First-principles data

1. O vacancy near the interface of m-HfO₂(001) on a-SiO₂, within monoclinic HfO₂, 0.5 Å away from interface no. 2: hybrid DFT (HSE06) (remark: one site in one model; shallow levels aren't counted; includes a wider rearrangement of the stack) stable charge with the Fermi level at the VBM of monoclinic HfO2 2 e, stable charge with the Fermi level at the CBM of monoclinic HfO2 -1 e